Task: estimate the r2SCAN+SOC result for MgZr2Pt4Zn in R-3m (R-3m order with 50% unlike pairs) (remark: doubtful: it includes the strain energy of another functional's geometry).
Answer: relative energy vs. the R$\bar{3}$m ordering with 100% heteroatomic pairs 40.71 meV/atom

Q: What does r2SCAN+D3(BJ) give for Ti4O4TeS3 in I4mm?
A: The conduction-band effective mass is 1.72 m_e.

Task: estimate the AM05 result for Cu3AsS4 in P-43m (+3% uniaxial strain along [001], other dimensions held).
Answer: average DOS within approximately ±0.2 eV of the Fermi level 0.337 states/eV per atom

Task: estimate the r2SCAN result for ordered CuGa$_{0.5}$Al$_{0.5}$O$_{2}$ in P$\bar{3}$m1, #164.
Answer: lattice parameter along the a axis 2.908 Å, unit-cell parameter c 11.40 Å, density ρ 5.724 g/cm3, average nearest-neighbor distance ⟨d$_{NN}$⟩ 1.883 Å, minimum first-shell distance around Ga 1.972 Å and maximum first-shell bond length around gallium 1.972 Å